First-principles data

Task: estimate the SCAN+rVV10 result for Pt2Ag (I4/mmm).
Answer: density of states within about 0.2 eV of the Fermi level 1.092 states/eV per atom and mean Fermi velocity 3.591 10⁵ m/s